Calculated properties

Within r²SCAN, rhombohedral Ba6Pt2S [R-3] is found to have a mean net atomic charge of Ba from Bader analysis of 0.90 e, a mean net atomic charge of Pt from Bader analysis of -1.87 e and a mean net atomic charge of S from Bader analysis of -1.54 e.
MnZn [P4/nmm] was studied in r²SCAN, where its interband ε2 at 0.5 eV equals 37, its interband ε2 at 0.75 eV equals 40, its interband ε2 at 1 eV equals 34, its interband ε2 at 1.25 eV equals 21, its interband ε2 at 1.5 eV equals 21 and its interband ε2 at 2 eV equals 13.